DFT results

Hf8C5N3 [R-3m, #166], Va_Hf^{0} (next to 4 C and 2 N), 32-atom host supercell, chemical potentials taken from the elemental phases | DFT-PBEsol | formation energy: 7.03 eV
Rb2Zn3S4 [Ibam], Se substituting for S, 1 in 16 | hybrid DFT (HSE06) | substitution energy: 0.15 eV